{"formula": "Mn5Ge", "sg": "P-3m1", "xc": "GGA-PBEsol", "ΔHf [eV atom⁻¹]": -0.04}
{"formula": "HfSi2GeO8", "sg": "Cmm2", "case": "pressurized to 4.5 GPa", "xc": "r²SCAN", "distance from Si to its farthest first-shell neighbor [Å]": 1.887, "volume change [%]": -1.661}
{"formula": "Li6PO5I", "sg": "F-43m", "xc": "SOGGA", "ΔHf [eV atom⁻¹]": -2.13}
{"formula": "In2FeSi", "sg": "P63/mmc", "xc": "PBEsol+DMFT", "calculated VBM–CBM gap [eV]": 0.00}
{"formula": "Ir2CaBaGe6", "sg": "Amm2", "case": "pressurized to 3 GPa", "xc": "HSE", "V/N [Å^3/atom]": 19.7}
{"formula": "Nb2Li2Se3S", "sg": "P3m1", "case": "+1.5% [11-20] uniaxial strain", "xc": "HSE", "calculated VBM–CBM gap [eV]": 1.02}
{"formula": "GaZnRhIr", "sg": "F-43m", "case": "biaxially strained by +3% in the (110) plane", "xc": "GGA-PBEsol", "remark": "without LO-TO splitting", "highest Γ-point phonon frequency [cm-1]": 226}
{"formula": "PbTe", "sg": "P63/mmc", "case": "-0.8% [11-20] uniaxial strain", "experimental value": "unstrained PbTe (phase not stated): band gap 0.31 eV (298 K, direct, at L point)", "xc": "WC", "calculated VBM–CBM gap [eV]": 0.00}